## Zr6RuSn2 [P-6]
r²SCAN results
density: 7.41 g/cm³
energy above competing phases: 101 meV/atom
cohesive energy: 5.65 eV/atom
states at Fermi level: 0.65 per eV per atom